Q: What does r²SCAN+rVV10 give for Fe₃GeTe₂ [P6₃/mmc]?
A: The volume is 19.5 Å³ per atom.

Task: estimate the SevenNet-l3i5 (machine-learned potential) result for Cd₂Cl₂O₂Zn [C2/m].
Answer: lowest optical phonon at the zone centre (negative if imaginary) 29.74 cm⁻¹

Task: estimate the MS-PBEl result for Al₄Cu₂Rh [Cmmm] (biaxial ε∥ = -1%, (001) plane).
Answer: density of states within about 0.2 eV of the Fermi level 0.242 states/eV per atom

Task: estimate the r²SCAN result for Al₃AsGaN₃ [P3m1].
Answer: calculated band gap 0.00 eV

Task: estimate the SevenNet-l3i5 (machine-learned potential) result for Ni₆ZnZr [P-6m2].
Answer: elastic constant C44 49.92 GPa, Poisson's ratio (Hill average) 0.371, longitudinal speed of sound in a polycrystal 5.434 km/s, transverse speed of sound in a polycrystal 2.461 km/s and elastic Debye temperature 358.2 K

Task: estimate the rSCAN result for YSc3In2N6 [Amm2] (-1.2% biaxial strain in the (001) plane).
Answer: volume 12.2 Å³ per atom

Task: estimate the PET-OMAD-S (machine-learned potential) result for Pt₃W₂ [I4/mmm] (remark: without LO-TO splitting).
Answer: highest zone-center phonon frequency 194 cm⁻¹

Task: estimate the GGA-PBEsol result for BaZrTi2O7 [C2].
Answer: shear modulus (Hill average) 37.00 GPa, Young's modulus (Hill average) 98.03 GPa, Poisson's ratio (Hill average) 0.325, longitudinal speed of sound in a polycrystal 5.721 km/s and transverse speed of sound in a polycrystal 2.915 km/s

Q: What does HSE give for Mg₂SSe [Pmc2₁]?
A: The mean electron effective mass is 0.24 electron masses.

Q: What does HSE give for Sc5Ag4Al [P4/mmm]?
A: The formation energy is -0.34 eV per atom.

Task: estimate the PET-MAD-S 1.6 (machine-learned potential) result for CdPb₂SnTe₄ [P4/mmm] (57% unlike-species pairs, P4mm ordering).
Answer: volume 32.8 Å³ per atom

Task: estimate the r²SCAN result for In₄LiY₅ [P4/mmm].
Answer: density of states within about 0.2 eV of the Fermi level 0.639 states/eV per atom

Q: What does DFT-LDA give for BrH₂La [R-3m]?
A: The mean electron effective mass is 2.65 electron masses.

Q: What does MS0 give for CN₃Ti₄ [Cmmm]?
A: The formation energy is -1.62 eV per atom.

Q: What does r²SCAN give for NbSe₈Sn₂Ti [C2/m]?
A: The density is 5.399 g/cm³, the mean distance to the nearest neighbour is 2.615 Å, the lattice constant a is 13.11 Å, the lattice constant b is 7.746 Å, the lattice constant c is 7.336 Å and the β of the conventional cell is 123.5 °.

Q: What does HSE12 give for Cl₂IRb [P6₃/mmc]?
A: The mean electron effective mass is 0.88 electron masses.

Task: estimate the DFT-LDA result for GeSSnTe [Pm] (remark: doubtful: it includes the strain energy of another functional's geometry).
Answer: formation energy -0.25 eV per atom

Q: What does HSE03 give for Cl₃KNi [Pm-3m] (lattice parameters set to KHgCl₃ values)?
A: The calculated band gap is 2.37 eV.

Task: estimate the r²SCAN result for PZr₃ [I-4].
Answer: density of states within about 0.4 eV of the Fermi level 0.765 states/eV per atom

Q: What does GGA-PBEsol give for Co₅Ti [F-43m] (under biaxial strain of +2.25% in the (001) plane, other dimensions fixed) (remark: doubtful)?
A: The density of states within about 0.2 eV of the Fermi level is 1.252 states/eV per atom, the spin polarisation near the Fermi level is -70.83 %, the largest spin moment on one atom is 1.687 μB, the magnetocrystalline anisotropy (positive for an easy axis) is -0.025 meV/atom, the magnetocrystalline anisotropy per volume (positive for an easy axis) is -0.337 MJ/m³ and the orbital moment of the most magnetic element is 0.069 μB.

Q: What does HSE03 give for AgIn₄LiSi₂Sr₂ [Amm2]?
A: The calculated band gap is 0.00 eV.

Q: What does r²SCAN give for CaGaIrSn [Cmc2₁] (under 2 GPa)?
A: The volume is 20.1 Å³ per atom.

Q: What does r²SCAN give for AgCu₅Ni [R3m] (biaxial ε∥ = +1%, (0001) plane)?
A: The volume is 12.4 Å³ per atom.

Q: What does EAM (force field) give for Au₂NiPd₃ [P4/mmm] (remark: without LO-TO splitting)?
A: The highest zone-center phonon frequency is 224 cm⁻¹.

Task: estimate the HSE03 result for CoPt₅ [Amm2].
Answer: net magnetic moment 0.65 μB per atom

Q: What does PET-OMat-S (machine-learned potential) give for AlPd₂Sr₂ [Fdd2] (biaxial ε∥ = +1%, (001) plane)?
A: The energy relative to the unstrained cell is 1.355 meV/atom and the mean in-plane stress, positive in tension is 0.839 GPa.

Task: estimate the B1WC result for Al₂Ca₂InS₈V [P-42m].
Answer: largest spin moment on one atom 1.892 μB

Q: What does HSE give for HgMgSe₅Zn₃ [Imm2]?
A: The volume is 24.9 Å³ per atom.

Task: estimate the PET-OMAD-S (machine-learned potential) result for Ge₃Pd₂ [P6₃/mmc].
Answer: formation energy -0.33 eV per atom

Q: What does HSE give for Ge₄Pt₂Ta₃Zr [Cm] (-1% strain applied along the [001] axis)?
A: The calculated band gap is 0.00 eV.

Q: What does optB88-vdW give for Al₂LaSi₂ [P-3m1]?
A: The density of states within about 0.2 eV of the Fermi level is 0.404 states/eV per atom.

Task: estimate the GGA-PBEsol result for MoO₈Ta₂ [Cmm2] (under 10 GPa).
Answer: hole mass (harmonic mean over directions) 2.295 m_e